Simulation summary

At the r2SCAN ΔSCF level, an O atom (neighbours Zn at 1.89 Å (which has 5 O), Ga at 1.92 Å (4 O), Zn at 1.97 Å (4 O), In at 2.45 Å (6 O); 3.93 Å from the defect) at an O vacancy (charge +2; the missing O was bonded to 2 In, 1 Ga and 1 Zn; nearest metals In at 2.2 Å, Ga at 2.3 Å, In at 2.3 Å, Zn at 2.9 Å and Zn at 3.4 Å) in amorphous mixed oxide of indium, gallium and zinc in the atomic proportions 2:1:3 (remark: not checked against measurements; a learned potential made the glass; includes a lasting rearrangement of the glass; without the cell's charged background, about 0.2 eV higher per unit of positive charge) shows a core-level O 1s binding-energy shift (relative to its element's mean in the defect-free film) of 0.20 eV.
According to r2SCAN+rVV10//rev-vdW-DF2, PtF5 (P21/c) (remark: not checked against measurements; open d shells are described poorly without a U) has an energy of formation of -1.33 eV/atom.
According to r2SCAN ΔSCF, an O atom (of a hydroxyl; neighbours Ga at 1.84 Å (which has 4 O), Zn at 1.93 Å (4 O); H at 1.039 Å; 1.04 Å from the defect) at interstitial H (charge -1; as a hydroxyl; nearest metals Ga at 2.2 Å, Zn at 2.2 Å, Ga at 2.5 Å, Zn at 2.6 Å and In at 3.1 Å) in amorphous In-Ga-Zn oxide (In:Ga:Zn = 4:2:3) (remark: a learned potential made the glass; metals trap two of the electrons, and in HSE06 such forms are almost never as stable as charge +1; includes a lasting rearrangement of the glass; without the cell's charged background, about 0.2 eV higher per unit of positive charge) has a core-level O 1s binding-energy shift (relative to its element's mean in the defect-free film) of 0.53 eV.
According to PBEsol + Boltzmann transport with a constant mean free path, epsilon-NiIn (P6/mmm) (r2SCAN structure) (remark: the same calculation in r2SCAN missed its lab check; so anisotropic that a polycrystal's value can lie far from the mean) has an apparent carrier density from the size of the mean Hall coefficient at 295 K of 1.80 ×10²² cm⁻³ and a Hall mobility at 295 K per nm of mean free path of 2.66 cm²/(V s).